gas-phase dissociative ionization e⁻ + SiMeI2 → SiI2 + CH3⁺ + 2 e⁻ | CCSD(T)//ωB97X-D3(BJ) (remark: not checked against measurements) | 0 K thermochemical threshold energy: 11.89 eV
diamond cubic Si in Fd-3m, No. 227, (N_i–Ge_Si) defect complex, charge 0, Cs symmetry, local vibrational mode: the highest of 3 found about its light atoms | r2SCAN (remark: further local modes may be missing) | harmonic frequency ω: 889 cm⁻¹ | ω_harm (64-site cell, 1 k-point): 901 cm⁻¹ | harmonic LVM frequency (defect nitrogen as ¹⁵N instead of ¹⁴N): 866 cm⁻¹ | harmonic frequency with one ²⁸Si atom 1.73 Å from the defect's N replaced by ³⁰Si: 885 cm⁻¹
GaP in F-43m, No. 216, interstitial Ni at the P core of the 30° Shockley partial, Burgers vector 1/6⟨112⟩, line along ⟨110⟩, glide plane (111), core structure: glide set, with its core atoms paired along the line, one defect per 15.4 Å of line | r2SCAN (remark: this method missed its lab check in Si; includes the potential of a charged line, which depends on the cell) | Eb to the dislocation (Eb > 0 attractive), EF at midgap, q_core = -1, q_bulk = 0: 0.89 eV
gas-phase reaction MoOBr4 + H2 → Mo(O)HBr3 + HBr | CCSD(T)//PBE0-D3(BJ) (remark: not checked against measurements) | ΔH_rxn at 298 K: 34.4 kJ mol⁻¹